Simulation summary

ScCr₃W₂ [No. 8] by r2SCAN → Cr–neighbour distance averaged over the 12 closest atoms 2.750 Å, W–neighbour distance averaged over the 12 closest atoms 2.765 Å
V₃CrAl₅ [No. 44] by PBEsol → Cr–neighbour distance averaged over the 12 closest atoms 2.681 Å